{"compound": "AgCu2AsS4", "space_group": "Pmn21", "method": "DFT-HSE06", "net magnetic moment μ [μB per atom]": 0.00}
{"compound": "Ta5Re2Se2", "space_group": "I4/mmm", "method": "rev-vdW-DF2", "net magnetic moment μ [μB per atom]": 0.00}